Calculated properties

Calculations on intermetallic FeNi3Be2 (P4/mmm, #123) with DFT-r2SCAN yield a G of 114 GPa and an elastic modulus (E) of 287 GPa.
Calculations on RbAg5Se3 (rubidium silver selenide) (P4/nbm, #125) with DFT-r2SCAN yield a G of 11 GPa and an elastic modulus (E) of 31 GPa.
Calculations on intermetallic TaW (Cmmm, #65) with r²SCAN+rVV10 yield a G of 80 GPa and an elastic modulus (E) of 218 GPa.
Calculations on Heusler ScPd2Sn (Fm-3m, #225) with DFT-r2SCAN yield a G of 38 GPa and an elastic modulus (E) of 103 GPa.
With DFT-r2SCAN, we obtain for Sr8Pd23RuO32 (strontium palladium ruthenium oxide) (I-4m2, #119) a G of 70 GPa and an elastic modulus (E) of 184 GPa.
With DFT-r2SCAN, we obtain for intermetallic Cu4ZnAl5 (P-3m1, #164) a G of 65 GPa and an elastic modulus (E) of 164 GPa.
Calculations on intermetallic Fe3Ni3Pt2 (Fmmm, #69) with DFT-r2SCAN yield a G of 97 GPa and an elastic modulus (E) of 252 GPa.
Calculations on AcMg6Zn4 (P-6m2) with DFT-r2SCAN yield a G of 35 GPa and an elastic modulus (E) of 86 GPa.
Calculations on Tb4Se3 (R-3m) with r²SCAN+rVV10 yield a G of 37 GPa and an elastic modulus (E) of 95 GPa.
With r²SCAN+rVV10, we obtain for Pd5GeSb (P4/mmm, #123) a G of 52 GPa and an elastic modulus (E) of 142 GPa.
Calculations on Cs8Cd8MnIn7F48 (P-1, #2) with DFT-r2SCAN yield a G of 16 GPa and an elastic modulus (E) of 42 GPa.
With r²SCAN+rVV10, we obtain for Zr7N8 (zirconium nitride) (C2/m, #12) a G of 161 GPa and an elastic modulus (E) of 395 GPa.
With DFT-r2SCAN, we obtain for Na2Hg2Se3 (sodium mercury selenide) (C2/c, #15) a G of 10 GPa and an elastic modulus (E) of 28 GPa.
Calculations on intermetallic Ti3PdZn2 (P4mm, #99) with DFT-r2SCAN yield a G of 61 GPa and an elastic modulus (E) of 160 GPa.
Calculations on HfSb2 (C2/m) with DFT-r2SCAN yield a G of 42 GPa and an elastic modulus (E) of 107 GPa.
With DFT-r2SCAN, we obtain for LuRuB2 (lutetium ruthenium boride) (Pnma, #62) a G of 125 GPa and an elastic modulus (E) of 312 GPa.
With DFT-r2SCAN, we obtain for Sr4BiOsV6O22 (P1, #1) a G of 36 GPa and an elastic modulus (E) of 94 GPa.
With DFT-r2SCAN, we obtain for Cu4MnTe4 (P-3m1) a G of 13 GPa and an elastic modulus (E) of 33 GPa.
Calculations on ErTiSb (erbium titanium antimonide) (I4/mmm, #139) with DFT-r2SCAN yield a G of 49 GPa and an elastic modulus (E) of 123 GPa.
Calculations on intermetallic SrZn2 (Imma, #74) with DFT-r2SCAN yield a G of 16 GPa and an elastic modulus (E) of 42 GPa.
With DFT-r2SCAN, we obtain for silicon diphosphate (SiP2O7) (P63/m, #176) a G of 74 GPa and an elastic modulus (E) of 177 GPa.
With DFT-r2SCAN, we obtain for Zr5Ge4 (zirconium germanide) (P41212, #92) a G of 78 GPa and an elastic modulus (E) of 195 GPa.
With DFT-r2SCAN, we obtain for CaIn5O8 (calcium indium oxide) (P4332, #212) a G of 45 GPa and an elastic modulus (E) of 123 GPa.
With r²SCAN+rVV10, we obtain for rock-salt gallium monotelluride (Fm-3m, #225) a G of 25 GPa and an elastic modulus (E) of 66 GPa.
Calculations on Tl16Hg7WTe16 (thallium mercury tungsten telluride) (P1, #1) with DFT-r2SCAN yield a G of 6 GPa and an elastic modulus (E) of 15 GPa.
With r²SCAN+rVV10, we obtain for silicon dibromide dichloride (SiBr2Cl2) (P21/c, #14) a G of 5 GPa and an elastic modulus (E) of 11 GPa.
Calculations on Zr2Be17 (R-3m) with DFT-r2SCAN yield a G of 151 GPa and an elastic modulus (E) of 327 GPa. Experiment gives Zr2Be17 (R-3m) a Young's modulus of 310 GPa (266 K).
With DFT-r2SCAN, we obtain for Y12Co6Te (yttrium cobalt telluride) (Im-3, #204) a G of 27 GPa and an elastic modulus (E) of 68 GPa.
Calculations on intermetallic SrRhSn4 (Cmcm, #63) with r²SCAN+rVV10 yield a G of 22 GPa and an elastic modulus (E) of 59 GPa.
Calculations on Zr2Ru5Si3 (R-3m) with DFT-PBEsol yield a G of 107 GPa and an elastic modulus (E) of 281 GPa.
With DFT-r2SCAN, we obtain for Mg3GaN (magnesium gallium nitride) (Pm-3m, #221) a G of 59 GPa and an elastic modulus (E) of 143 GPa.
Calculations on La4Sb2O (I4/mmm, #139) with r²SCAN+rVV10 yield a G of 32 GPa and an elastic modulus (E) of 84 GPa.